* Au3Cr (Pm-3m), at the lattice parameters of CrIr3: PBEsol+SOC DOS within ~0.2 eV of EF 0.551 states/eV per atom, largest local magnetic moment (spin contribution) 3.534 μ_B, maximum absolute local orbital moment 0.033 μ_B
* Ba5SeS3Te (Cm): PBEsol ΘD (elastic) 223.5 K
* Zn2GeO4 (I-42m), on the lattice of Zn2SiO4: HSEsol calculated band gap Eg 3.95 eV; vs lab value: unstrained Zn2GeO4 (R-3): band gap 4.68 eV
* Mg2BaN2 (P-3m1), at 9 GPa: r2SCAN minimum optical phonon frequency ω_min at the Γ point (imaginary modes negative) 87.69 cm^-1, direction-averaged lattice contribution to the thermal conductivity at 300 K 10.44 W/(m·K), lattice contribution to the thermal conductivity normal to the c axis at 300 K 12.38 W/(m·K), κL along the c axis at 300 K 6.558 W/(m·K), κl,avg (300 K, no isotope scattering) 10.69 W/(m·K)
* HgZn3STe3 (R3m): GW (G0W0@HSE06) calculated band gap Eg 0.77 eV
* GaCuNaBO4 (I-4): MACE-MPA-0 (machine-learned potential) Voigt–Reuss–Hill shear modulus 52.88 GPa, polycrystalline Young's modulus (Hill) 137.7 GPa, elastic constant C11 206.8 GPa, elastic constant C12 76.49 GPa, elastic constant C13 96.93 GPa, elastic constant C33 119.6 GPa
* PbCd2S2Se (P1): PET-OMAD-S (machine-learned potential) (remark: without LO-TO splitting) highest Γ-point phonon frequency 257 cm^-1
* Nb3TaP4O4 (Cm): r2SCAN minimum optical phonon frequency ω_min at the Γ point (imaginary modes negative) -72.48 cm^-1
* Sr2AsBr (R-3m), biaxial ε∥ = +1.2%, (0001) plane: PBEsol cell volume per atom 32.3 Å³ per atom
* MoV (P4/mmm), superlattice, 3/3 stacking: HISS DOS within ~0.4 eV of EF 0.623 states/eV per atom
* SnSi2CGe2 (Imm2): r2SCAN minimum optical phonon frequency ω_min at the Γ point (imaginary modes negative) 49.77 cm^-1
* LaTaN2Te (P4mm): r2SCAN (remark: without LO-TO splitting) highest Γ-point phonon frequency 558 cm^-1
* TiSiC2 (P3m1): HSE06 calculated Eg^dir 1.745 eV
* carborundum (P4_2/mnm), -3% [100] uniaxial strain, lateral dimensions fixed: GW (G0W0@r²SCAN) calculated Eg^dir 3.694 eV; vs lab value: unstrained SiC (cubic, F-43m): smallest direct gap 6.0 eV (300 K)
* Sr3In2As4 (C2/m): AM05 calculated Eg^dir 0.381 eV
* Heusler AlPd2Hf: PET-OMAD-S (machine-learned potential) Voigt–Reuss–Hill shear modulus 24.01 GPa, polycrystalline Young's modulus (Hill) 68.57 GPa, elastic constant C11 186.0 GPa, elastic constant C12 144.2 GPa, elastic constant C44 26.32 GPa, Poisson's ratio (Hill) 0.428
* Th4N4Cl3F (Cm): r²SCAN+SOC (remark: doubtful: it includes the strain energy of another functional's geometry) formation energy from the elements -2.56 eV per atom
* Sb2Se2S (C2/m): LDA cell volume per atom 24.7 Å³ per atom
* SnSe2O6 (P2_1/c): r2SCAN formation energy from the elements -1.14 eV per atom
* AlGaP2 (R3m): PET-OMAD-S (machine-learned potential) (remark: without LO-TO splitting) highest Γ-point phonon frequency 444 cm^-1
* Zn2AuLaSi (Imm2): PBEsol B0 102 GPa
* Ca2SF2 (P-3m1), shear strain of +3% between the [0001] and [1-100] directions: vdW-DF2 (remark: without LO-TO splitting) highest Γ-point phonon frequency 320 cm^-1
* SnPb3S4 (Amm2), biaxial ε∥ = +0.8%, (001) plane: optB86b-vdW strain energy 1.294 meV per atom, average in-plane stress (tensile positive) 1.056 GPa
* ZnLuAg (P-62m): HSE06 calculated band gap Eg 0.00 eV